a collision-limit estimate on PBE0-D3(BJ) run on the gas-phase reaction Ru(acac)3 → Ru(acac)2 + acac, acac: acetylacetonato (remark: not checked against measurements) finished: log10 k∞ (s⁻¹), upper bound, 200 °C = -12.0, log10 k∞ (s⁻¹), upper bound, 300 °C = -6.1, log10 k∞ (s⁻¹), upper bound, 400 °C = -2.0
r2SCAN run on anatase titania, cobalt in an interstitial position (Co(i)) finished: shortest Co–O bond length, q = +3 = 1.86 angstrom, shortest Co–O bond length, q = +2 = 1.94 angstrom, shortest Co–O bond length, q = +1 = 2.02 angstrom
PBE0-D3(BJ)//ωB97X-D3(BJ) run on the gas-phase oxidative addition PtCl2(CO) + H2 → PtH2Cl2(CO) (remark: the same calculation in ωB97M-V missed its lab check on transition metals' reaction enthalpies; a species has a lower, rearranged form) finished: ΔH_rxn at 298 K = -8.5 kJ mol⁻¹
r2SCAN with a full core hole run on amorphous indium gallium zinc oxide with an atomic ratio of In:Ga:Zn = 1:3:6, O atom (neighbours Ga at 1.84 Å (which has 4 O), Zn at 1.89 Å (3 O), In at 2.06 Å (5 O); 2.56 Å from the defect) at an O vacancy (charge +2; the missing O was bonded to 1 In and 3 Zn; nearest metals Zn at 2.2 Å, In at 2.4 Å, Zn at 2.8 Å, Ga at 3.0 Å and Zn at 3.0 Å) (remark: such values missed their lab check; a learned potential made the glass) finished: defect-induced shift of the same atom's O K-edge onset = 0.20 eV, ΔE_centroid (O K-edge XAS, relative to the same atom without the defect) = -0.26 eV
r2SCAN+rVV10 run on pyridine adsorbed on bare cubic TaN(100), distorted, not dissociated, surface concentration 0.65E14 cm-2 (remark: this method missed its lab check; the thin slab distorts; the surface is metastable, as it has a lower form) finished: ΔE_ads (negative means binding) = -2.51 eV
B2GP-PLYP-D3(BJ)//ωB97X-D3(BJ) run on gas-phase dissociative ionization e⁻ + SnMe2(OH) → SnMe(OH)⁺ + CH3 + 2 e⁻ (remark: not checked against measurements) finished: Eth (thermochemical, 0 K) = 9.37 eV
PBE0-D3(BJ) run on gaseous [In(iBu)3]2 finished: shortest In–C bond distance between the central atom and a ligand = 2.182 angstrom, maximum In-C distance between the central atom and its ligands = 2.228 angstrom, intrinsic atomic orbital charge on the central In = 0.78 e, q(In) of the central atom from Bader analysis = 1.19 e, M–M distance, where M is the central atom = 3.318 angstrom
RPBE//r2SCAN+rVV10 run on initially bare Pt(110), after adsorbing 13.8 Cl per nm², removal of one surface atom as PtCl3(g), 0.87 nm² cell (remark: not checked against measurements; a rebuilt layer, which a real surface needn't reach; an upper bound) finished: E_removal (easiest site found, any ligands from the surface) = 1.26 eV
B2GP-PLYP-D3(BJ)//ωB97X-D3(BJ) run on EI fragmentation SiH(NH2)3 + e⁻ → [NH2]⁺ + SiH(NH2)2 + 2e⁻ (gas phase) (remark: not checked against measurements) finished: Eth (thermochemical, 0 K) = 15.76 eV
optB88-vdW//rev-vdW-DF2 run on Langmuir–Hinshelwood step RhCl(CO)2* + BH2* → Rh(CO)2* + BH2Cl* on Rh(111) (remark: the same calculation in rev-vdW-DF2 missed its lab check) finished: ΔE‡ from the separately adsorbed reactants = 0.65 eV
PBE0-D3(BJ)//ωB97X-D3(BJ) run on product complex of the gas-phase silylation Rh(acac)3 + SiH4 → Rh(SiH3)(acac)2 + Hacac, singlet; Hacac: acetylacetone (enol), acac: acetylacetonate (remark: not checked against measurements) finished: H − H(separated reactants) at 298 K = -42.9 kJ mol⁻¹
transition-state theory on optB88-vdW//r2SCAN+rVV10 run on Ru(0001) (clean surface), H2O adsorbed on a full inhibitor layer of trimethoxy(propyl)silane (bound by Si(nPr)(OMe)3 → SiC6H15O3* + ½ H2; 1.9 per nm²), 10 Pa gas pressure, 1.57 nm² cell (remark: r2SCAN+rVV10 missed its lab check on layers' densities and losses) finished: log10(equilibrium coverage) of the molecularly adsorbed species at 250 °C, as a fraction of sites and with reactions neglected = -10.2
RPBE run on Ir (FCC) Sigma 13 (510) STGB with tilt axis [001] (remark: not checked against measurements) finished: work of separation into two free surfaces = 3.78 J/m^2
scalar-relativistic r2SCAN run on an isolated pair of neutral Na and Mn atoms, lowest electronic state found finished: E(next) − E(lowest) for the electron configurations found at R = 1.8 Å = 0.54 eV, E(next) − E(lowest) for the electron configurations found at R = 2 Å = 0.40 eV, E(next) − E(lowest) for the electron configurations found at R = 2.2 Å = 0.23 eV, E(next) − E(lowest) for the electron configurations found at R = 2.4 Å = 0.04 eV, E(next) − E(lowest) for the electron configurations found at R = 2.6 Å = 0.16 eV, E(next) − E(lowest) for the electron configurations found at R = 2.8 Å = 0.35 eV
CCSD(T)//PBE0-D3(BJ) run on gas-phase reaction Si(nPr)(OMe)3 + H2O → Si(nPr)(OH)(OMe)2 + MeOH (remark: not checked against measurements; the barrier from the reactants' complex may be much higher) finished: enthalpy of activation at 298 K (one step, relative to separated reactants) = 98.5 kJ mol⁻¹
r2SCAN-D4//ωB97X-D3(BJ) run on gas-phase dissociative ionization e⁻ + SiCpMe2 → SiMe2 + Cp⁺ + 2 e⁻ (remark: not checked against measurements) finished: Eth (thermochemical, 0 K) = 10.36 eV
r2SCAN+rVV10 run on Cu(001)/P4mm-PbTiO3(001)/Cu(001) junction in short circuit, 17 cation planes thick, ending in PbO, fcc Cu strained to fit the film, abrupt single-domain model, planes counted from the interface that the polarization points away from (remark: not checked against measurements; the electrode is strained by up to 8.7%) finished: Bader charge averaged over the cations in cation plane 7 = 1.43 e, Bader charge averaged over the cations in cation plane 8 = 2.31 e, Bader charge averaged over the cations in cation plane 9 = 1.43 e, Bader charge averaged over the cations in cation plane 10 = 2.31 e, Bader charge averaged over the cations in cation plane 11 = 1.43 e, Bader charge averaged over the cations in cation plane 12 = 2.31 e
r2SCAN + T-matrix and Boltzmann transport run on 3C-silicon carbide [F-43m, cubic], niobium replacing carbon (NbC), charge state +3, Nb relaxed off-center, resembling an interstitial–vacancy pair, free-carrier scattering neglected (remark: this method missed its lab check on dopants that give free carriers; the defect's scattering is probably a little low; may not be converged in the phonon mesh) finished: concentration of defects at which the phonon thermal conductivity at 300 K falls by 10% = 1.4e+18 per cm³, concentration of defects at which the phonon thermal conductivity at 300 K falls by 50% = 2.7e+19 per cm³
RPBE-D3//r2SCAN+rVV10 run on ZnEt2 adsorbed on Si0.5Ge0.5(100)-(2×1), with one H on each dimer atom, coverage 0.82 per nm², intact (remark: not checked against measurements; one random arrangement of the alloy; at best metastable, as a reacted form is lower in r2SCAN+rVV10) finished: ΔE_ads (negative means binding) = -0.55 eV
TASK on r2SCAN geometries run on β-Ga2O3 (space group C2/m) doped with 9.5×10²⁰ cm⁻³ Ce substituting for 2.5% of the Ga, uncharged dopants in a regular array, each next to 6 oxygen atoms, r2SCAN lattice as before doping, SOC ignored (remark: not checked against measurements; dopant states pin the Fermi level, so the carrier count is an estimate; the valence band edge is ill-defined) finished: mean energy of the lowest majority-spin Ce f level in the conduction band (above the valence band edge) = 4.57 eV, bottom of the lowest majority-spin Ce f level in the conduction band (above the valence band edge) = 4.57 eV, top of the lowest majority-spin Ce f level in the conduction band (above the valence band edge) = 4.57 eV, filling of the lowest majority-spin Ce f level in the conduction band = 86 %, share on Ce of the lowest majority-spin Ce f level in the conduction band = 98 %
PBEsol run on titanium (Ti) [P63/mmc, hexagonal], random distribution of interstitial nitrogen, 12.0 defects per 100 lattice sites finished: RMS atomic displacement from lattice sites = 0.04 angstrom, largest principal strain against the perfect crystal at equal volume (in any cell, uncertain by up to 2 points) = 0.4 %, average number of Ti neighbors per interstitial atom = 6
HSE06 on r2SCAN geometries run on amorphous In-Zn mixed oxide with a molar In-to-Zn ratio of 1:2, Zn atom (neighbours O at 1.93, 1.97 and 1.99 Å; nearest metal Zn at 2.85 Å; 1.74 Å from the defect) with the most spin in its sphere at an O vacancy (charge +1; the missing O was bonded to 2 In and 1 Zn; nearest metals Zn at 1.7 Å, In at 2.1 Å, In at 2.1 Å, Zn at 2.9 Å and Zn at 3.2 Å) (remark: a learned potential made the glass; this form is never the stable one in HSE06) finished: s-channel spin population in the atom's projector augmented-wave sphere = 0.036 electrons, p spin population ρp inside the atom's PAW sphere = 0.040 electrons, local d spin magnetization in the PAW sphere = 0.004 electrons
PBEsol (partly with r2SCAN force constants) + T-matrix and Boltzmann transport run on diamond cubic Si [Fd-3m], Ir on Si's site, neutral, 1 unpaired electron (remark: the same calculation in r2SCAN missed its lab check; leaves out scattering by the defect's spin or reorientation; rough, as its electronic state depends on the k-points) finished: concentration of defects at which the phonon thermal conductivity at 300 K falls by 10% = 8.8e+17 per cm³, concentration of defects at which the phonon thermal conductivity at 300 K falls by 50% = 2.9e+19 per cm³
r2SCAN run on IrGe [Pnma, orthorhombic], r2SCAN-relaxed structure, b < a < c finished: ballistic-limit conductance per cross-sectional area, current crossing the (001) plane = 0.657 ×10¹⁵ S/m², ballistic-limit conductance per cross-sectional area, current crossing the (100) plane = 0.509 ×10¹⁵ S/m², ballistic-limit conductance per cross-sectional area, current crossing the (010) plane = 0.804 ×10¹⁵ S/m², ballistic-limit conductance per cross-sectional area, current crossing the (110) plane = 0.757 ×10¹⁵ S/m², ballistic-limit conductance per cross-sectional area, current crossing the (101) plane = 0.544 ×10¹⁵ S/m², ballistic-limit conductance per cross-sectional area, current crossing the (011) plane = 0.804 ×10¹⁵ S/m²
harmonic transition-state theory on r2SCAN+rVV10//rev-vdW-DF2 run on elementary step CH2* + * → CH* + H* on Al3Ti(110) with Al termination (remark: the same calculation in rev-vdW-DF2 missed its lab check on barriers) finished: log10(kf/s⁻¹) at 200 °C = 6.9, log10(kf/s⁻¹) at 300 °C = 7.9, log10(kf/s⁻¹) at 400 °C = 8.7, common logarithm of the rate constant of the back reaction in s⁻¹ per site, at 300 °C and unit coverages = 9.7
r2SCAN+rVV10//rev-vdW-DF2 run on elementary step CH3CH* + * → CH3C* + H* on NiSi2(111) with Si termination (remark: not checked against measurements) finished: ΔrE for separately adsorbed species = 0.62 eV
r2SCAN run on amorphous phase of InGaZnO4 (270 K/ps quench), In atom (neighbours O at 2.09, 2.16, 2.21, 2.24 and 2.25 Å; H at 1.97 Å; nearest metal In at 3.19 Å; 1.97 Å from the defect) at an O vacancy holding one H (charge 0; as H on metal; the missing O was bonded to 2 In and 1 Ga; nearest metals In at 2.0 Å, Zn at 2.2 Å, Zn at 2.6 Å, Zn at 2.7 Å and Ga at 2.9 Å) (remark: not checked against measurements; a learned potential made the glass; it may ionize in a larger cell; this method's Ga and In couplings were 30 to 70% too small in two measured radicals; the isotropic part lacks core polarization) finished: ¹¹⁵In isotropic hyperfine coupling constant = 46.3 MHz, principal value of A(¹¹⁵In) with the smallest magnitude = 40.8 MHz, ¹¹⁵In HFCC (intermediate-magnitude principal component) = 41.9 MHz, largest-magnitude principal value of the ¹¹⁵In hyperfine tensor = 56.3 MHz
HSE06 run on ZrO2 [P42/nmc], W on Zr's site finished: emission FWHM at 300 K for hole capture in charge state +1 = 0.74 eV
harmonic transition-state theory on rev-vdW-DF2 run on decomposition of the OH adsorbate to H and O adatoms on mixed Co/Si-terminated CoSi(100) (remark: this method missed its lab check on barriers) finished: log10(kf/s⁻¹) at 200 °C = 2.5, log10(kf/s⁻¹) at 300 °C = 4.3, log10(kf/s⁻¹) at 400 °C = 5.6, common logarithm of the rate constant of the back reaction in s⁻¹ per site, at 300 °C and unit coverages = 5.4
CCSD(T)//ωB97X-D3(BJ) run on gaseous La(OMe)2, name: dimethoxolanthanum (remark: not checked against measurements) finished: ionisation energy (vertical) = 4.96 eV, IE_ad = 4.79 eV, EA_vert = 0.78 eV, adiabatic electron affinity Eea = 0.79 eV, vertical detachment energy (VDE) of the anion = 0.86 eV
r2SCAN+rVV10//rev-vdW-DF2 run on H2O(ad) + O(ad) → 2 OH(ad) on (0001)-oriented Co (remark: not checked against measurements) finished: ΔrE for separately adsorbed species = -0.84 eV
LAK ΔSCF on r2SCAN geometries run on amorphous indium gallium zinc oxide with an atomic ratio of In:Ga:Zn = 4:2:3, Zn atom (neighbours O at 1.94, 2.06 and 2.08 Å; H at 1.63 Å; nearest metal In at 3.13 Å; 1.63 Å from the defect) at interstitial H (charge -1; as H on metal; nearest metals Zn at 1.6 Å, In at 1.9 Å, In at 2.4 Å, In at 3.1 Å and In at 3.2 Å) (remark: not checked against measurements; a learned potential made the glass; usually not the lowest form at this charge; includes a lasting rearrangement of the glass; without the cell's charged background, about 0.2 eV higher per unit of positive charge) finished: Zn 2p core-level binding energy shift relative to the Zn average in the defect-free film = 0.08 eV